DFT results

| crystal | system | theory | remark | activation barrier (from the adsorbed state) [eV] | transition-state energy (relative to the separated reactants) [eV] | reverse barrier (from the adsorbed products) [eV] |
|---|---|---|---|---|---|---|
| α-cristobalite SiO2(101) surface with 4.9 single silanols/nm² | etch step (*CH2)SiF3 + HF(g) → *CH3 + SiF4(g) (HF breaking the last Si-C back bond), A_cell = 1.63 nm² | rev-vdW-DF2//r2SCAN+rVV10 | r2SCAN+rVV10 missed its lab check on barriers | 1.85 | 1.28 | 2.44 |